Computed values

[r²SCAN+rVV10] Tl2PdBr4(101) surface [P4/mmm, No. 123]: surface energy γ = 0.2 J m⁻²
[r2SCAN] Ta2N3(10-1) surface [P2_1/m, No. 11]: surface energy γ = 1.2 J m⁻²
[r2SCAN] Zr4Ti3 [P63/m], (0001) surface: surface energy γ = 1.8 J m⁻²
[r²SCAN+rVV10] CdZn2S3(100) surface [Cmc2_1, No. 36]: surface energy γ = 0.6 J m⁻²
[r²SCAN+rVV10] Cs2WO4 [Pnma], (100) surface: surface energy γ = 0.4 J m⁻²
[r²SCAN+rVV10] bcc Ba(321) surface: surface energy γ = 0.5 J m⁻²
[r²SCAN+rVV10] hexagonal Rb3Bi(11-26) surface (remark: perhaps lowered by a distortion): surface energy γ = 0.3 J m⁻²
[r²SCAN+rVV10] P4O9(11-23) surface [R-3c, No. 167]: surface energy γ = 0.2 J m⁻²
[r2SCAN] La3AgN(010) surface [Cmcm, No. 63]: surface energy γ = 0.8 J m⁻²
[r2SCAN] WBe12(210) surface [I4/mmm, No. 139]: surface energy γ = 2.6 J m⁻²
[r2SCAN] Gd2ZrN3(10-12) surface [P-3m1, No. 164]: surface energy γ = 1.2 J m⁻²
[r2SCAN] TiAuAl(0001) surface [P6_3/mmc, No. 194]: surface energy γ = 1.5 J m⁻²